Relaxed structures from a DFT study of N on O's site near the interface of amorphous Al2O3 on amorphous InGa3Zn2O8

They can include metastable forms and reference structures, such as a clean host or a free molecule. Learned potentials proposed many of the starting structures, and made any amorphous part.

A periodic cell (Al52Ga30In10NO157Zn20, charge +5), relaxed in HSE06:
270
Lattice="11 0 0 0 11 0 0 0 25.3497" pbc="T T T"
O 5.743 6.991 0.166
O 7.946 9.543 0.217
O 0.325 9.989 0.279
Ga 8.469 4.128 0.399
In 2.511 3.926 0.555
Zn 3.653 0.731 0.701
Zn 7.672 0.445 0.764
Ga 3.399 7.361 0.926
Ga 9.638 9.173 0.955
Ga 5.509 5.135 1.099
O 3.699 5.529 1.124
O 1.575 7.829 1.13
O 9.091 5.632 1.204
O 5.737 3.159 1.262
In 0.104 6.286 1.353
O 9.018 2.923 1.639
O 3.004 2.291 1.722
O 3.337 10.133 1.703
O 0.389 1.041 1.79
Zn 10.957 2.909 1.762
Zn 1.476 9.849 1.919
O 6.302 0.369 2.172
O 9.039 10.633 2.156
O 0.903 4.476 2.301
O 9.923 7.906 2.342
O 4.054 7.825 2.622
Ga 6.04 2.082 2.685
O 6.013 5.58 2.815
Zn 8.375 6.505 2.836
O 7.227 8.07 2.814
Ga 10.319 0.425 3.222
Zn 8.721 3.669 3.393
Ga 5.675 7.366 3.399
Ga 3.921 9.891 3.413
In 7.339 10.036 3.438
Ga 2.875 2.023 3.511
O 0.433 9.899 3.62
O 0.946 6.734 3.716
O 7.312 2.447 3.946
O 4.677 2.569 3.907
Zn 4.84 4.617 3.997
Ga 10.772 8.143 3.979
O 2.948 0.343 4.138
Ga 1.328 4.817 4.084
Zn 2.821 7.14 4.13
O 10.008 1.924 4.29
O 8.675 5.295 4.33
O 5.486 9.65 4.331
O 1.805 2.974 4.604
O 3.129 5.275 4.633
O 3.016 8.872 4.914
O 8.686 10.697 4.915
Zn 1.702 10.318 5.147
Ga 8.302 1.524 5.24
O 5.245 7.189 5.177
Ga 5.462 2.447 5.624
O 10.055 8.036 5.628
O 5.901 4.247 5.671
O 0.528 4.729 5.79
Zn 10.665 2.962 5.91
Ga 4.628 8.804 5.95
O 6.633 1.125 6.098
In 7.778 5.012 6.24
O 8.725 2.879 6.509
Zn 4.768 5.882 6.466
In 2.419 3.852 6.558
Zn 10.727 6.333 6.588
In 9.101 9.568 6.689
O 0.641 10.284 6.703
O 4.017 2.417 6.765
O 4.522 10.4 6.946
O 7.091 9.148 7.209
O 0.931 2.474 7.441
Ga 6.29 10.784 7.36
O 9.167 5.764 7.493
O 1.271 7.067 7.498
Zn 1.534 0.628 7.718
O 6.301 5.979 7.685
O 4.217 7.994 7.733
O 3.592 5.077 7.753
Ga 0.841 8.763 7.813
O 8.854 0.253 8.038
Ga 4.432 1.883 8.466
In 8.015 2.176 8.468
O 10.091 8.92 8.536
Ga 3.852 9.736 8.624
O 6.112 1.122 8.688
Zn 2.832 6.694 8.675
In 6.171 7.798 8.773
O 3.131 0.695 8.875
Ga 5.455 4.8 8.97
O 2.06 9.435 8.957
O 7.121 3.95 9.1
Ga 0.351 2.686 9.217
Zn 8.788 5.048 9.214
O 9.63 3.165 9.516
O 5.45 9.654 9.6
O 0.24 0.832 9.713
O 4.489 3.267 9.658
Ga 9.606 10.839 9.724
O 1.588 3.915 9.818
Ga 9.453 7.877 9.921
O 4.87 6.272 9.98
O 7.722 7.356 10.058
Zn 1.902 10.993 10.334
O 9.966 6.189 10.426
Zn 6.306 0.166 10.528
O 8.227 0.91 10.549
O 2.042 6.884 10.592
Ga 3.061 3.322 10.796
O 9.755 9.415 11.03
In 0.708 5.378 11.118
O 2.933 9.783 11.368
O 2.462 1.74 11.556
In 9.144 2.487 11.602
Zn 7.881 6.204 11.716
Ga 4.473 6.284 11.761
Ga 2.169 8.241 11.836
O 10.963 3.485 11.943
O 3.539 4.623 12.029
O 5.371 0.878 12.091
O 8.207 4.322 12.184
Zn 3.67 0.126 12.498
O 6.11 6.699 12.534
Ga 1.098 1.53 12.822
Ga 9.836 9.011 12.845
O 10.312 1.089 12.89
O 3.5 7.43 12.909
O 0.634 8.292 13.005
O 8.534 7.678 13.092
O 0.634 5.589 13.279
Ga 6.205 1.67 13.46
Ga 6.763 8.123 13.548
O 1.996 0.076 13.559
Al 0.026 4.004 13.623
O 8.034 1.999 13.722
O 5.959 3.489 13.746
Zn 4.079 3.973 13.703
Al 7.821 3.884 13.823
O 6.591 9.883 13.907
O 1.247 2.839 14.102
Al 0.716 7.014 14.243
O 9.669 9.962 14.436
Ga 9.477 0.887 14.604
O 9.582 4.011 14.64
Al 3.719 7.443 14.688
O 4.116 5.612 14.926
O 7.503 5.287 14.979
O 5.732 7.484 15.094
O 3.411 9.227 15.111
Al 2.024 10.412 15.143
O 5.519 1.149 15.172
O 2.096 6.78 15.28
O 10.374 7.239 15.342
Al 6.556 10.682 15.428
O 3.258 3.336 15.501
Al 5.76 5.666 15.494
Al 8.845 6.428 15.683
Al 1.489 2.451 15.845
Al 2.54 5.082 15.816
Al 9.938 8.937 15.9
O 8.113 0.311 16.016
O 10.583 1.872 15.972
O 0.68 9.611 16.05
O 2.305 0.88 16.091
Al 4.734 2.495 16.084
O 8.249 8.064 16.14
O 0.89 4.25 16.216
Al 9.976 3.564 16.394
O 5.724 3.939 16.423
Al 4.126 9.287 16.721
O 5.864 9.666 16.745
Al 7.397 4.481 16.811
Al 6.547 7.858 16.794
O 8.175 2.93 16.979
O 9.094 5.194 17.018
O 6.598 6.078 17.079
O 4.208 7.619 17.149
Al 8.065 1.271 17.495
O 2.74 5.31 17.593
O 4.33 1.859 17.654
O 2.974 10.11 17.67
O 1.669 2.497 17.846
Al 1.194 9.6 17.759
Al 2.743 0.928 17.936
Al 1.276 4.316 18.197
Al 2.933 7.003 18.15
O 10.251 9.093 18.151
O 6.593 0.619 18.32
O 10.443 3.491 18.252
N 4.731 4.851 18.262
O 1.483 7.962 18.299
O 9.47 0.897 18.492
Al 0.052 1.817 18.543
O 6.846 8.233 18.498
O 0.983 0.172 18.622
O 0.296 5.785 18.605
Al 6.53 9.915 18.823
Al 9.723 5.07 18.895
Al 10.811 7.47 18.946
O 4.625 4.051 18.98
Al 5.168 1.43 19.142
O 9.042 6.747 19.167
Al 9.582 10.331 19.302
O 3.6 0.734 19.727
O 3.635 6.796 19.772
Al 7.522 7.258 19.777
O 5.059 9.551 19.761
O 7.976 10.075 19.934
O 1.952 4.305 20.04
O 6.09 6.225 20.119
O 0.592 1.919 20.264
O 6.082 2.32 20.278
Al 1.025 0.169 20.501
Al 5.09 7.857 20.46
O 2.056 9.655 20.587
O 9.722 4.749 20.665
O 0.05 7.54 20.693
Al 2.916 5.571 20.831
Al 3.738 10.212 20.789
O 10.431 10.438 20.808
Al 1.385 3.093 21.238
O 6.884 8.191 21.211
Al 0.054 5.855 21.519
Al 1.496 8.225 21.531
O 4.246 4.621 21.561
Al 5.812 5.444 21.637
Al 7.728 9.67 21.673
Al 6.837 1.916 21.754
O 3.979 8.465 21.754
O 1.828 6.45 21.862
O 8.453 2.548 22.131
O 6.829 0.131 22.297
O 1.11 0.4 22.266
O 2.707 2.482 22.294
Al 8.916 4.429 22.253
O 3.993 0.02 22.418
O 0.516 4.132 22.368
O 7.275 5.07 22.471
O 9.127 9.253 22.704
Al 10.641 10.356 22.661
Al 4.144 3.343 22.796
O 9.837 6.1 22.784
O 5.742 2.622 22.937
O 5.262 6.5 22.978
O 0.789 8.905 23.041
Al 2.553 0.856 23.053
Al 4.381 7.997 23.406
Al 9.404 7.638 23.532
Al 5.436 10.894 23.459
Al 8.967 1.998 23.747
O 10.139 0.69 23.941
Al 6.652 6.026 24.001
O 5.599 9.203 23.979
O 9.435 3.784 24.06
Al 0.228 4.098 24.105
O 7.785 7.325 24.088
O 4.11 3.549 24.519
O 3.022 8.033 24.515
O 2.205 0.595 24.705
O 5.182 0.905 24.848
O 7.609 1.925 24.844
Al 5.809 2.621 24.838
Al 1.132 8.482 24.788
O 6.78 4.604 25.042
O 1.052 5.292 25.033
O 10.387 7.809 24.986
O 0.657 2.696 25.096
Al 6.77 8.39 25.078
Al 0.537 0.839 25.302

A periodic cell (Al52Ga30In10NO157Zn20, charge +4, net moment 1 μB), relaxed in HSE06:
270
Lattice="11 0 0 0 11 0 0 0 25.3497" pbc="T T T"
O 5.803 6.966 0.18
O 7.968 9.535 0.217
O 0.35 9.983 0.275
Ga 8.489 4.099 0.401
In 2.538 3.922 0.545
Zn 3.677 0.728 0.702
Zn 7.693 0.437 0.762
Ga 9.662 9.166 0.95
Ga 3.398 7.349 0.95
Ga 5.54 5.143 1.097
O 3.725 5.523 1.129
O 1.582 7.823 1.144
O 9.1 5.614 1.205
O 5.76 3.159 1.268
In 0.111 6.277 1.349
O 3.024 2.289 1.719
O 9.048 2.909 1.65
O 3.353 10.13 1.704
O 0.413 1.028 1.793
Zn 10.988 2.9 1.764
Zn 1.49 9.859 1.922
O 6.323 0.363 2.17
O 9.059 10.625 2.155
O 0.918 4.475 2.304
O 9.936 7.896 2.338
O 4.069 7.822 2.631
Ga 6.06 2.076 2.686
O 6.03 5.576 2.821
Zn 8.387 6.489 2.84
O 7.246 8.06 2.827
Ga 10.333 0.42 3.225
Zn 8.747 3.653 3.404
Ga 5.69 7.361 3.405
Ga 3.932 9.886 3.416
In 7.356 10.029 3.437
Ga 2.89 2.02 3.507
O 0.445 9.893 3.621
O 0.963 6.732 3.725
O 7.33 2.435 3.946
O 4.693 2.557 3.906
Zn 4.852 4.605 3.991
Ga 10.784 8.136 3.976
O 2.957 0.339 4.132
Ga 1.343 4.814 4.086
Zn 2.833 7.14 4.152
O 10.021 1.916 4.297
O 8.683 5.281 4.336
O 5.501 9.648 4.328
O 1.823 2.972 4.599
O 3.146 5.272 4.629
O 3.031 8.877 4.917
O 8.698 10.688 4.915
Ga 8.309 1.51 5.247
O 5.249 7.189 5.178
Zn 1.715 10.323 5.154
Ga 5.468 2.436 5.629
O 10.044 8.016 5.612
O 5.907 4.236 5.667
O 0.536 4.719 5.787
Zn 10.659 2.963 5.924
Ga 4.646 8.807 5.956
O 6.637 1.112 6.097
In 7.778 5.002 6.249
O 8.726 2.862 6.515
Zn 4.761 5.875 6.455
In 2.417 3.835 6.563
Zn 10.732 6.326 6.59
In 9.098 9.548 6.687
O 0.631 10.275 6.687
O 4.022 2.412 6.765
O 4.525 10.406 6.943
O 7.078 9.139 7.188
O 0.927 2.469 7.442
Ga 6.293 10.779 7.376
O 9.182 5.729 7.491
O 1.302 7.061 7.457
O 3.592 5.069 7.744
O 6.295 5.979 7.67
O 4.215 8 7.729
Zn 1.493 0.607 7.753
Ga 0.848 8.747 7.794
O 8.839 0.235 8.044
Ga 4.426 1.882 8.47
In 8.012 2.177 8.481
O 10.095 8.87 8.487
Ga 3.844 9.742 8.619
O 6.109 1.128 8.688
Zn 2.833 6.685 8.684
In 6.164 7.793 8.768
O 3.128 0.694 8.875
O 2.047 9.454 8.937
Ga 5.44 4.798 8.959
O 7.109 3.955 9.078
Ga 0.343 2.7 9.219
Zn 8.774 5.065 9.236
O 9.621 3.167 9.519
O 5.457 9.662 9.579
O 0.241 0.835 9.685
O 4.476 3.268 9.658
Ga 9.594 10.865 9.733
O 1.581 3.923 9.812
Ga 9.466 7.872 9.902
O 4.836 6.273 9.953
O 7.739 7.324 10.006
Zn 1.906 0.011 10.349
O 9.993 6.195 10.402
Zn 6.288 0.172 10.539
O 8.214 0.928 10.545
O 2.017 6.898 10.581
Ga 3.048 3.322 10.799
O 9.78 9.43 10.984
In 0.708 5.374 11.144
O 2.925 9.778 11.362
O 2.439 1.74 11.549
In 9.13 2.502 11.622
Zn 7.872 6.237 11.727
Ga 4.449 6.291 11.744
Ga 2.14 8.244 11.841
O 10.968 3.476 11.959
O 3.491 4.641 12.018
O 5.339 0.884 12.075
O 8.255 4.363 12.155
Zn 3.656 0.111 12.522
O 6.085 6.754 12.466
Ga 1.072 1.54 12.821
Ga 9.826 9.046 12.813
O 10.287 1.078 12.872
O 3.477 7.435 12.887
O 8.495 7.763 12.992
O 0.607 8.291 13.012
O 0.592 5.593 13.285
Ga 6.18 1.731 13.419
O 1.959 0.066 13.543
O 5.956 3.558 13.543
Ga 6.735 8.151 13.529
O 8.014 2.038 13.692
Zn 4.067 3.993 13.699
Al 10.995 4.009 13.653
Al 7.803 3.96 13.798
O 6.561 9.917 13.87
O 1.217 2.832 14.104
Al 0.674 7.008 14.268
O 9.645 9.981 14.407
Ga 9.44 0.914 14.597
O 9.543 3.997 14.659
Al 3.714 7.441 14.662
O 7.518 5.461 14.786
O 4.122 5.623 14.907
O 5.681 7.516 15.044
O 5.488 1.19 15.119
O 3.361 9.225 15.1
Al 1.969 10.408 15.136
O 2.087 6.783 15.263
O 10.296 7.216 15.333
Al 5.81 5.64 15.402
Al 6.517 10.714 15.391
O 3.247 3.341 15.482
Al 8.738 6.431 15.739
Al 1.457 2.471 15.847
Al 2.561 5.093 15.84
Al 9.88 8.924 15.845
O 8.081 0.328 15.99
O 10.537 1.877 15.97
O 2.248 0.881 16.072
Al 4.731 2.534 16.079
O 8.196 8.104 16.148
O 0.628 9.594 16.05
O 5.824 3.906 16.171
O 0.881 4.257 16.204
Al 9.893 3.555 16.418
Al 4.099 9.314 16.697
O 5.826 9.704 16.705
Al 6.438 7.876 16.786
O 8.149 2.91 17.046
Al 7.263 4.431 17.05
O 6.564 6.094 16.999
O 8.987 5.179 17.063
O 4.276 7.665 17.177
Al 8.058 1.244 17.496
O 4.319 1.849 17.629
O 2.747 5.317 17.592
O 2.95 10.128 17.652
O 1.649 2.499 17.835
Al 1.177 9.579 17.762
Al 2.714 0.939 17.904
Al 3.001 6.97 18.142
Al 1.297 4.345 18.165
O 10.295 9.08 18.224
O 6.582 0.615 18.324
O 10.425 3.497 18.251
O 1.536 7.945 18.285
O 9.468 0.882 18.491
Al 0.042 1.829 18.545
O 6.837 8.26 18.489
O 0.97 0.171 18.619
O 0.276 5.79 18.572
O 5.03 4.253 18.785
N 6.156 4.296 18.897
Al 9.716 5.084 18.902
Al 6.537 9.931 18.855
Al 10.866 7.468 18.969
Al 5.13 1.426 19.128
O 9.053 6.772 19.224
Al 9.611 10.331 19.317
O 3.561 0.748 19.721
O 3.653 6.831 19.79
Al 7.543 7.344 19.803
O 5.067 9.579 19.804
O 8 10.078 19.95
O 1.932 4.31 20.038
O 6.111 6.329 20.17
O 0.593 1.916 20.267
O 6.056 2.219 20.32
Al 1.044 0.169 20.489
Al 5.073 7.88 20.48
O 2.072 9.656 20.581
O 9.762 4.742 20.669
O 0.147 7.514 20.712
Al 2.974 5.534 20.775
Al 3.732 10.25 20.785
O 10.446 10.452 20.83
Al 1.401 3.09 21.227
O 6.895 8.252 21.256
O 4.3 4.609 21.545
Al 0.123 5.833 21.523
Al 1.622 8.187 21.541
Al 5.841 5.466 21.636
Al 7.779 9.694 21.7
Al 6.859 1.897 21.779
O 3.933 8.454 21.788
O 1.906 6.393 21.873
O 8.475 2.545 22.133
Al 8.953 4.431 22.245
O 1.152 0.395 22.262
O 2.736 2.488 22.288
O 4.028 0.029 22.421
O 6.88 0.132 22.355
O 0.531 4.102 22.379
O 7.307 5.073 22.463
O 9.18 9.244 22.718
Al 10.7 10.335 22.657
Al 4.177 3.347 22.784
O 9.89 6.085 22.788
O 5.774 2.624 22.956
O 5.289 6.493 23
O 0.857 8.885 23.042
Al 2.585 0.868 23.051
Al 4.395 7.979 23.422
Al 9.445 7.623 23.523
Al 5.461 10.881 23.474
Al 8.997 1.99 23.743
O 10.177 0.687 23.941
Al 6.692 6.012 23.999
O 5.609 9.189 23.999
O 9.458 3.775 24.067
Al 0.248 4.093 24.109
O 7.824 7.316 24.08
O 4.129 3.544 24.514
O 3.048 8.016 24.544
O 2.232 0.6 24.703
Al 5.835 2.625 24.84
Al 1.16 8.471 24.79
O 5.213 0.901 24.86
O 7.645 1.926 24.855
O 6.804 4.583 25.035
O 1.074 5.287 25.038
O 10.415 7.8 24.986
O 0.682 2.695 25.108
Al 6.803 8.374 25.072
Al 0.561 0.835 25.297

A periodic cell (Al52Ga30In10NO157Zn20, charge +3), relaxed in HSE06:
270
Lattice="11 0 0 0 11 0 0 0 25.3497" pbc="T T T"
O 7.913 9.501 0.278
O 0.381 9.984 0.283
Ga 8.488 4.141 0.445
O 5.567 7.162 0.373
In 2.561 3.915 0.543
Zn 3.693 0.699 0.708
Zn 7.699 0.42 0.751
Ga 3.561 7.369 0.931
Ga 9.668 9.158 0.926
Ga 5.549 5.19 1.062
O 5.81 3.169 1.222
O 3.731 5.496 1.176
O 1.669 7.822 1.158
O 9.169 5.6 1.284
In 0.176 6.297 1.372
O 3.078 2.277 1.71
O 9.027 2.908 1.667
O 3.385 10.105 1.705
O 0.445 1.057 1.825
Zn 10.969 2.923 1.788
Zn 1.523 9.764 1.92
O 9.079 10.629 2.146
O 6.324 0.368 2.156
O 0.946 4.47 2.322
O 9.965 7.913 2.341
Ga 6.071 2.088 2.655
O 4.077 7.824 2.699
O 6.052 5.557 2.808
Zn 8.444 6.502 2.879
O 7.282 8.044 2.902
Ga 10.362 0.413 3.214
Zn 8.728 3.662 3.415
Ga 5.712 7.33 3.41
Ga 3.953 9.864 3.423
In 7.361 10.03 3.419
Ga 2.9 2.006 3.49
O 0.473 9.889 3.622
O 0.969 6.73 3.735
O 7.323 2.423 3.949
O 4.705 2.557 3.884
Zn 4.845 4.596 3.953
Ga 10.798 8.146 3.981
O 2.978 0.331 4.125
Ga 1.363 4.809 4.093
Zn 2.835 7.144 4.154
O 10.028 1.895 4.303
O 8.693 5.273 4.369
O 5.518 9.69 4.354
O 1.847 2.963 4.596
O 3.162 5.274 4.65
O 3.042 8.875 4.944
O 8.688 10.674 4.918
Ga 8.318 1.498 5.239
O 5.288 7.196 5.192
Zn 1.738 10.331 5.154
Ga 5.481 2.434 5.605
O 5.903 4.236 5.646
O 10.042 8 5.605
O 0.546 4.705 5.787
Zn 10.654 2.96 5.919
Ga 4.669 8.81 5.956
O 6.651 1.125 6.12
In 7.761 5.003 6.265
Zn 4.749 5.859 6.419
O 8.729 2.855 6.506
In 2.421 3.808 6.562
Zn 10.725 6.309 6.584
O 4.035 2.401 6.75
In 9.077 9.524 6.673
O 0.629 10.266 6.67
O 4.525 10.405 6.952
O 7.058 9.126 7.19
O 0.917 2.46 7.439
O 1.31 7.044 7.434
Ga 6.293 10.776 7.373
O 9.178 5.725 7.498
O 3.602 5.049 7.735
O 6.274 5.979 7.654
O 4.203 7.999 7.727
Zn 1.464 0.596 7.75
Ga 0.846 8.73 7.762
O 8.817 0.213 8.038
O 10.088 8.82 8.431
Ga 4.416 1.863 8.456
In 7.988 2.164 8.452
Ga 3.83 9.735 8.616
O 6.093 1.107 8.697
Zn 2.839 6.679 8.662
In 6.137 7.78 8.767
O 3.108 0.684 8.862
Ga 5.403 4.783 8.924
O 2.029 9.44 8.926
O 7.079 3.943 9.021
Ga 0.32 2.695 9.217
Zn 8.747 5.055 9.24
O 9.591 3.153 9.494
O 5.431 9.643 9.599
O 0.219 0.824 9.664
O 4.459 3.245 9.651
Ga 9.56 10.879 9.734
O 1.577 3.904 9.795
Ga 9.451 7.841 9.844
O 4.813 6.257 9.931
O 7.728 7.279 9.971
Zn 1.886 0 10.332
O 10.005 6.187 10.367
Zn 6.256 0.167 10.548
O 8.181 0.926 10.536
O 2.044 6.88 10.571
Ga 3.031 3.291 10.793
O 9.752 9.408 10.922
In 0.709 5.368 11.119
O 2.9 9.769 11.353
O 2.408 1.71 11.534
In 9.083 2.522 11.605
Zn 7.783 6.247 11.719
Ga 4.377 6.297 11.711
Ga 2.101 8.241 11.826
O 10.916 3.505 11.907
O 3.472 4.624 11.999
O 5.29 0.903 12.069
O 8.143 4.364 12.105
O 6.003 6.799 12.429
Zn 3.628 0.089 12.53
Ga 9.775 9.015 12.742
O 10.26 1.085 12.804
Ga 1.049 1.487 12.808
O 3.412 7.42 12.888
O 8.411 7.782 12.944
O 0.557 8.259 12.964
O 0.618 5.567 13.261
Ga 6.145 1.72 13.426
O 1.921 0.016 13.545
Ga 6.654 8.163 13.528
O 7.981 2.023 13.627
O 5.922 3.539 13.627
Al 10.982 3.991 13.608
Zn 4.053 4.021 13.692
Al 7.763 3.981 13.78
O 6.47 9.935 13.845
O 1.2 2.807 14.051
Al 0.639 6.984 14.238
O 9.612 9.998 14.293
Ga 9.393 0.924 14.532
O 9.502 3.977 14.556
O 7.448 5.495 14.735
Al 3.667 7.421 14.654
O 4.096 5.627 14.928
O 5.472 1.224 15.14
O 5.617 7.542 15.066
O 3.269 9.175 15.133
O 10.226 7.233 15.234
Al 1.904 10.384 15.157
O 2.036 6.753 15.267
O 3.215 3.334 15.437
Al 6.451 10.712 15.384
Al 5.782 5.689 15.481
Al 8.669 6.447 15.719
Al 9.816 8.945 15.712
Al 1.385 2.441 15.809
Al 2.501 5.042 15.808
O 8.055 0.272 15.937
O 10.497 1.861 15.88
O 2.202 0.871 16.055
Al 4.723 2.604 16.076
O 0.807 4.218 16.138
O 8.18 8.168 16.088
O 0.513 9.623 16.062
Al 9.852 3.562 16.345
O 5.759 4.002 16.325
Al 4.028 9.276 16.725
O 5.736 9.695 16.655
O 8.126 2.869 16.848
Al 6.489 7.969 16.823
O 9.021 5.168 16.928
O 6.651 6.191 16.997
Al 7.294 4.442 17.099
O 4.214 7.659 17.302
Al 8.039 1.236 17.414
O 4.258 1.924 17.606
O 2.661 5.234 17.557
O 2.87 10.124 17.653
O 1.569 2.478 17.81
Al 1.058 9.577 17.789
Al 2.671 0.951 17.878
Al 2.83 6.899 18.045
O 10.348 3.465 18.223
Al 1.188 4.31 18.166
O 1.419 7.913 18.187
O 6.53 0.641 18.265
O 10.262 9.105 18.38
O 9.41 0.876 18.474
O 6.958 8.441 18.505
O 0.913 0.173 18.646
Al 10.982 1.821 18.56
O 0.191 5.738 18.595
N 7.534 4.455 18.99
Al 9.569 5.033 18.955
Al 10.798 7.43 19
Al 6.535 10.036 19.016
Al 5.115 1.534 19.073
O 9.023 6.771 19.185
Al 9.545 10.368 19.393
O 3.561 0.797 19.652
O 6.583 4.41 19.738
O 3.386 6.743 19.72
Al 7.595 7.468 19.857
O 5.052 9.538 19.925
O 1.879 4.218 20.042
O 7.932 10.277 20.097
O 5.978 6.701 20.237
O 0.514 1.889 20.288
Al 4.647 7.829 20.297
O 6.019 2.067 20.395
Al 0.974 0.144 20.507
O 2.085 9.68 20.572
O 9.871 4.766 20.717
O 0.219 7.514 20.727
Al 3.697 10.39 20.732
Al 2.897 5.43 20.779
O 10.378 10.451 20.933
Al 1.339 3.042 21.264
Al 5.914 5.446 21.446
O 4.334 4.615 21.468
O 7.687 8.092 21.463
Al 0.117 5.866 21.552
Al 1.729 8.15 21.579
Al 6.9 1.85 21.822
O 3.752 8.257 21.796
Al 8.009 9.728 21.826
O 1.882 6.282 21.931
O 8.523 2.519 22.16
Al 9.054 4.381 22.242
O 1.188 0.419 22.265
O 2.768 2.499 22.269
O 7.393 5.051 22.332
O 4.04 0.005 22.396
O 0.466 4.002 22.447
O 6.951 0.108 22.453
Al 4.218 3.376 22.748
Al 10.794 10.351 22.774
O 9.913 6.087 22.857
O 5.819 2.656 22.962
O 5.38 6.411 22.992
O 9.3 9.366 23.016
Al 2.623 0.892 23.06
O 0.958 8.897 23.062
Al 4.405 7.854 23.401
Al 5.478 10.814 23.453
Al 9.42 7.635 23.559
Al 9.02 1.999 23.792
Al 6.862 5.926 23.785
O 5.609 9.114 23.905
O 10.249 0.757 24.01
O 9.449 3.782 24.131
Al 0.244 4.104 24.166
O 7.825 7.267 24.24
O 4.14 3.525 24.491
O 3.066 7.957 24.523
O 2.253 0.624 24.706
O 5.203 0.852 24.825
Al 5.816 2.569 24.825
Al 1.215 8.433 24.796
O 7.634 1.914 24.858
O 10.45 7.786 25.012
O 6.844 4.718 25.053
O 1.099 5.305 25.055
Al 6.729 8.353 25.109
O 0.717 2.726 25.176
Al 0.599 0.857 25.346
